DFT results

V_N + H near the Al₂SiO₅/GaN(0001) interface, depth 0.8 Å in the GaN, N-polar (000-1) face against Al₂SiO₅, interface 2 / r²SCAN (remark: one site in one model; the passivant doesn't stay bonded at the defect; its depth differs with its charge; this method missed its lab check) / O–H bond length in charge state +2: 1.015 Å / ν̃_harm(O-H), charge state +2: 2786 cm-1 / fundamental O-H stretch frequency (anharmonic), charge state +2: 2316 cm-1 / harmonic O-D stretching-mode wavenumber in the +2 charge state: 2028 cm-1 / anharmonically corrected O-D stretch wavenumber for charge state +2: 1787 cm-1
O vacancy complexed with NH near the a-SiO₂/β-Ga₂O₃(-201) heterointerface, 1.0 Å inside β-phase Ga₂O₃ from interface #1 / r²SCAN (remark: one site in one model; the passivant doesn't stay bonded at the defect; this method missed its lab check) / O–H bond length in charge state 0: 0.965 Å / ν̃_harm(O-H), charge state 0: 3785 cm-1 / fundamental O-H stretch frequency (anharmonic), charge state 0: 3620 cm-1 / harmonic O-D stretching-mode wavenumber in the 0 charge state: 2755 cm-1 / anharmonically corrected O-D stretch wavenumber for charge state 0: 2667 cm-1